Calculated properties

HSE06 on r2SCAN geometries predicts that a Ga atom (bonded to 4 O; 3.47 Å from the defect) at an O vacancy (charge +2; the missing O was bonded to 1 In, 1 Ga and 1 Zn; nearest metals Zn at 2.1 Å, In at 2.5 Å, Ga at 3.0 Å, Ga at 3.1 Å and Ga at 3.5 Å) in a-InGaZnO4 (cooling rate 270 K/ps) (remark: such values missed their lab check; a learned potential made the glass) has a quadrupole interaction constant C_Q of the ⁷¹Ga nucleus of -23.7 MHz.

r2SCAN + T-matrix and Boltzmann transport gives a Ca-on-C substitution in 3C-SiC (q = +3, S = 1/2, Ca relaxed off-site, no electron-phonon scattering, defect density 1e20 cm⁻³) (remark: this method missed its lab check on dopants that give free carriers; the defect's scattering is probably a little low; leaves out scattering by the defect's spin or reorientation; may not be converged in the phonon mesh) a lattice contribution to thermal conductivity at 300 K including boundary scattering with Lb = 20 nm of 25.3 W/mK, a lattice contribution to thermal conductivity at 300 K including boundary scattering with Lb = 100 nm of 48.8 W/mK and a lattice contribution to thermal conductivity at 300 K including boundary scattering with Lb = 1000 nm of 75.9 W/mK.

PBE0-D3(BJ)//ωB97X-D3(BJ) gives the gas-phase dissociation Sr(C5Me5) → Sr + C5Me5 (remark: not checked against measurements) a bond dissociation energy at 0 K of 2.64 eV.

optB88-vdW//rev-vdW-DF2 gives the reaction AlH3(N(CH3)3)* → AlH2(N(CH3)3)* + H* on Al-terminated θ-CuAl2(001) precovered with 1.1 dmap per nm² (1.83 nm² cell, dmap: 1-dimethylamino-2-propoxide) (remark: the same calculation in rev-vdW-DF2 missed its lab check on clean surfaces' barriers; the surface itself rearranges; the clean surface's cell may differ in width) a transition-state destabilisation relative to the clean surface, both energies referenced to the gas (positive = less stable) of -0.11 eV.

harmonic transition-state theory on r2SCAN+rVV10//rev-vdW-DF2 gives the reaction SiBr3Cl* → SiBr3* + Cl* on Si-terminated TiSi(210) (axes b < c < a) (remark: the same calculation in rev-vdW-DF2 missed its lab check on barriers; the path may rise further; only an estimate, as no saddle converged) a log₁₀ of the forward rate constant kf (s⁻¹) at 200 °C of 9.8, a log₁₀ of the forward rate constant kf (s⁻¹) at 300 °C of 10.2, a log₁₀ of the forward rate constant kf (s⁻¹) at 400 °C of 10.5, a log10(k_rev/s⁻¹) at 300 °C, per site at unit coverages of -6.0 and a log10 of the reaction probability per incident gas molecule at 300 °C of -0.7.

rev-vdW-DF2//r2SCAN+rVV10 gives the reaction Ru(tmm)(CO)3 → C7H5O3Ru* + H* (by C-H scission; Ru(tmm)(CO)3 = tricarbonyl(trimethylenemethane)ruthenium) on bare Mo(110) (1.12 nm² cell) (remark: not checked against measurements) a reaction energy before product desorption, relative to the separated reactants of -5.43 eV.

r2SCAN + T-matrix and Boltzmann transport predicts that a H-on-N substitution in cubic BN (q = +1, S = 1/2, n_def = 1 × 10²⁰ cm⁻³, no scattering by free electrons or holes) (remark: this method missed its lab check on dopants that give free carriers; the defect's scattering is probably a little low; leaves out scattering by the defect's spin or reorientation) has a lattice thermal conductivity reduction at 300 K of 68 % and an additional thermal resistivity at 300 K of 2.6 m K/kW.

r2SCAN-D4//ωB97X-D3(BJ) predicts that the ionizing electron–CHF2CF2CHF2 collision producing CHF2CF2 + CHF2⁺ + 2e in the gas phase (parent molecule: 1,1,2,2,3,3-hexafluoropropane) has an Eth (thermochemical, 0 K) of 12.41 eV.

r2SCAN predicts that C on O's site next to Hf on Si's site in alpha-quartz SiO2 (P3221) (charge +1, C1 symmetry, atom: the defect's C, with 1 O, 1 Si and 1 Hf as neighbours) has an Einstein wavenumber ν̃_E in the stiffest direction with the remaining atoms held fixed of 1099 cm^-1, a ν̃_E (intermediate-stiffness axis, all other atoms fixed) of 675 cm^-1 and a ν̃_E (softest axis, all other atoms fixed) of 380 cm^-1.

BEEF-vdW on rev-vdW-DF2 geometries gives an ordered monolayer of the carboxylic acid C13H10O2 (R-COOH → RCOO* + H*, R = biphenyl-4-yl, H* on a surface anion) on bare α-Al2O3(0001) (2.56 molecules per nm², 1 per cell) (remark: not checked against measurements) a ΔE_rxn per molecule (vs uncoated surface + gas, negative if favourable) of -2.53 eV.

CCSD(T)//ωB97X-D3(BJ) predicts that the gas-phase oxidative addition of HCl to Co(CO)3 to form CoHCl(CO)3 (remark: the same calculation in ωB97M-V missed its lab check on activation energies; its basis overbinds saddles with such heavy atoms, so the barrier is probably too low) has an enthalpy barrier at 298 K with respect to the free reactants on the doublet potential energy surface of -25.4 kJ mol⁻¹.

rev-vdW-DF2 predicts that an adlayer of CH3C on Si-terminated Mo5Si3(110) (1.01 nm² cell) has a work function at a coverage of 6.0 per nm² of 3.93 eV, an average QTAIM (Bader) charge per adsorbate at 6.0 nm⁻² of -1.32 e, a work function at a coverage of 7.0 per nm² of 3.86 eV, an average QTAIM (Bader) charge per adsorbate at 7.0 nm⁻² of -1.37 e, a work function at a coverage of 8.0 per nm² of 3.80 eV and an average QTAIM (Bader) charge per adsorbate at 8.0 nm⁻² of -1.40 e.

r2SCAN+rVV10 gives a perovskite superlattice with SrTiO3 and BaZrO3 layered parallel to the (001) plane (cation planes per layer: 3/1, stress: zero, SG Pc) (remark: not checked against measurements) an average Sr–ligand bond length of 2.753 Å, a shortest Sr–X bond (X = any bonded atom) of 2.574 Å, a Sr effective coordination number of 11.1, a largest deviation of Sr from its ideal lattice site of 0.22 Å, an average Ba–ligand bond length of 2.812 Å and a shortest Ba–X bond (X = any bonded atom) of 2.681 Å.

PBEsol gives Rh_4 on single-layer MoTe2 (best structure from the search, no reaction with the substrate) (remark: the same calculation in r2SCAN+rVV10 missed its lab check; the flat form isn't level) an energy gain per atom on clustering of isolated adatoms (positive if clustering is favorable) of 0.65 eV, an energy per atom relative to the bulk metal of 2.10 eV, an Eb = (E_slab + n E_atom − E_cluster/slab)/n of 4.58 eV and an energy to split into supported clusters of 2 and 2 atoms of -0.35 eV.

r2SCAN+rVV10//rev-vdW-DF2 gives Ni(cyclo[CCHCHCHCH])(CH2CHCH2) adsorbed on Al/Ni-terminated NiAl(110) precovered with 12.8 Al per nm² (0.94 nm² surface supercell) (remark: the same calculation in rev-vdW-DF2 missed its lab check on clean surfaces; the surface itself rearranges; an adsorbed state may be short-lived) a formation energy (reference species: Ni(s), CH4(g), H2(g)) of 9.15 eV and a coverage-induced change in adsorption energy from the clean surface (positive if weaker) of -0.49 eV.

r2SCAN predicts that interstitial F at the metastable form of the coincidence interface of RuAl(110) with O-terminated α-quartz SiO2(0001) (one solute atom per 1.26 nm², with SiO2 strained 1.1% and -1% to fit a 10:6 surface-cell match at 0° rotation) (remark: not checked against measurements; an idealized interface, with no sites tried inside the SiO2; the partner has distorted; the clean interface may be only metastable; may not be fully relaxed; the host has moments that may be an artifact; the interface was relaxed in a higher electronic state) has a lowest segregation energy relative to an interstitial site in bulk RuAl (negative = favored) of -5.26 eV.

r2SCAN+rVV10 gives In-doped layered hexagonal GaN (50% of cation sites, layers held flat) (fully relaxed, single Ga24In24N48 SQS) a volume per cation site of 25.83 Å3 and a ratio of lattice constants c/a of 1.375.

LAK on r2SCAN geometries gives a Ga atom (with a share of the trapped electrons; neighbours O at 1.88, 1.90 and 1.91 Å; nearest metal Zn at 2.68 Å; 1.43 Å from the defect) at an O vacancy (charge 0; the missing O was bonded to 1 Ga and 3 Zn; nearest metals Ga at 1.4 Å, Zn at 1.7 Å, Zn at 2.0 Å, Zn at 2.2 Å and In at 2.9 Å) in amorphous In-Ga-Zn-O (In:Ga:Zn = 1:1:2) (remark: such values missed their lab check; a learned potential made the glass) a quadrupole interaction constant C_Q of the ⁷¹Ga nucleus of 11.6 MHz and an asymmetry parameter η of the electric field gradient tensor of 0.21.

LC-ωPBE + transition-state theory with a kT/h prefactor gives a near-interface Si dangling bond with two Si neighbours and one O neighbour in Al:HfO2/SiO2/Si(001) (0.5 Å into the Si from interface 1, the upper (001) face of Si against SiO2, total charge 0, reaction: Si• + H2 → Si-H + H) (remark: one path at one site in one model; the same calculation in HSE06 missed its lab check) a log10 kf (kf in s⁻¹, ZPE-corrected) at 125 °C of 3.5 and a log10 kf (kf in s⁻¹, ZPE-corrected) at 400 °C of 7.6.

r2SCAN gives the O-site N dopant in amorphous InGaZnO (In/Ga/Zn = 2/1/3) (nearest neighbors of the original O atom: Ga (1.86 Å), Zn (1.99 Å), Zn (2.07 Å), In (2.24 Å)) (remark: a learned potential made the glass; not checked against measurements, and a related check on crystals missed; one site in one model) an incorporation energy of ½N2 into the O vacancy (initial charge 0, final charge -1, Fermi energy at the CBM, negative if exothermic) of 0.14 eV.

ωB97X-D3(BJ) predicts that gaseous Zr(NMe2)(OH)3 (name: (dimethylamido)trihydroxozirconium) has a Zr-N internuclear distance of 2.030 Å, a distance between the central Zr atom and a coordinating O atom of 1.950 Å, a θ_min(N–Zr–O) of 107 deg, a largest ∠N–Zr–O of 110 deg, a minimum O-Zr-O angle of 109 deg and a θ_max(O–Zr–O) of 115 deg.

scalar-relativistic r2SCAN gives an isolated pair of neutral Hf and Pt atoms (lowest electronic state found, spin-unrestricted) a net number of unpaired spins at a separation of 1.1 Å of 2, a net number of unpaired spins at a separation of 1.2 Å of 2, a net number of unpaired spins at a separation of 1.3 Å of 2 and a net number of unpaired spins at a separation of 1.4 Å of 2.

PBEsol gives LiNbO3 (R3c) (LiNbO3-type structure, in tension along [0001], other stresses relaxed) a σ_true at 1% tensile strain of 1.98 GPa, a σ_true at 2.5% tensile strain of 4.87 GPa, a σ_true at 5% tensile strain of 9.50 GPa, a σ_true at 7.5% tensile strain of 13.8 GPa and a σ_true at 10% tensile strain of 17.6 GPa.

transition-state theory on r2SCAN+rVV10 gives the reaction [CH3S]* + Ru(tmm)(CO)3 → [CH3S]Ru(tmm)(CO)2* + CO (Ru(tmm)(CO)3 = tricarbonyl(trimethylenemethane)ruthenium) at a full inhibitor layer of methanethiol (bound by MeSH → CH3S* + ½ H2; 6.2 per nm²), less one molecule per cell, on clean TiN(100) (supercell area 1.78 nm², p_gas = 10 Pa) (remark: not checked against measurements; an unconfirmed saddle; with estimated vibrations) a log10(r_net / s⁻¹) per site at 150 °C, competing reactions neglected of -20.2, a log10(r_net / s⁻¹) per site at 250 °C, competing reactions neglected of -16.8 and a log10(r_net / s⁻¹) per site at 350 °C, competing reactions neglected of -14.5.

r2SCAN on r2SCAN+rVV10 geometries gives a free-standing (-101) film of 8 cation layers cut from monoclinic (P21/c) Hf0.5Zr0.5O2 (Hf and Zr in alternate planes, with 3 H2O taken up on each face per 35 Å² cell) (remark: not checked against measurements; sensitive to the arrangement of H) an absolute vacuum-level difference between the two surfaces of 0.00 eV.

r2SCAN+rVV10//rev-vdW-DF2 predicts that CH2C(CH2)CHO* → CH2C(CH2)CO* + H* on Ru(10-11) (remark: the same calculation in rev-vdW-DF2 missed its lab check) has a transition-state energy relative to the adsorbed reactant of 0.48 eV.

r2SCAN gives F_i in a-In-Ga-Zn-O (In:Ga:Zn = 5:1:3) (fluoride site at q = -1, bond lengths F–Zn 2.00 Å, F–In 2.24 and 2.57 Å, Fermi level at the CBM, relative to ½F2) (remark: a learned potential made the glass; not checked against measurements; one site in one model) an E_f (q = -1) of -2.52 eV.

r2SCAN+rVV10//rev-vdW-DF2 gives CuAl2-type Mo2B (remark: not checked against measurements) a ΔfG at T = 200 °C within the harmonic approximation of -0.354 eV/atom, a ΔfG at T = 300 °C within the harmonic approximation of -0.357 eV/atom and a ΔfG at T = 400 °C within the harmonic approximation of -0.359 eV/atom.

optB88-vdW on rev-vdW-DF2 geometries predicts that an ordered monolayer of the phosphonic acid C12H27O3P (R-PO(OH)2 → RPO3* + H2, R = dodecyl) on unmodified copper (111) (4.55 molecules per square nanometre, with 1 in the computational cell) (remark: not checked against measurements; noisy by about 0.05 eV) has a work function of the unfunctionalized surface of 5.09 eV.

PBE0-D3(BJ)//ωB97X-D3(BJ) gives the gas-phase dissociative electron attachment e⁻ + AsHMe → AsMe + H⁻ (remark: not checked against measurements) an Eth (thermochemical, 0 K) of 2.24 eV.

HSE06 (partly with r2SCAN force constants) + T-matrix gives the C interstitial in Al1 N1 (in the q = +2 charge state) (remark: not checked against measurements; the defect's scattering is probably a little low; a weak resonance can come from the cell's size; from a small supercell, whose images affect the defect strongly; rough, as a distortion around the defect is nearly unstable) a frequency of resonant phonon scattering of 3.0 THz.

r2SCAN+rVV10 gives one Re atom on defect-free freestanding single-layer 1H-MoSe2 (at the preferred binding site) an out-of-plane distance from the center plane of the sheet of 0.00 Å, a Re Bader charge of 0.51 e, a Hirshfeld magnetic moment of Re of 0.49 μB, a total magnetic moment of 1 μB, a nearest-neighbour Re–Se distance of 2.46 Å and a nearest-neighbour Re–Mo distance of 2.49 Å.